Calculated properties

* InB₂N₂Sb (Cm, monoclinic): DFT-PBEsol calculated energy gap 0.28 eV
* Ruddlesden-Popper strontium orthostannate (I4/mmm, tetragonal), under biaxial strain of -1.5% in the (001) plane: rigid-ion Morse (force field) V/N 14.7 A^3/atom
* ZrTaGe₂ (Pmmm, orthorhombic): PET-OMAD-S (machine-learned potential) K0 142 GPa
* NbZr₄N₅ (Immm, orthorhombic): SevenNet-0 (machine-learned potential) K0 276 GPa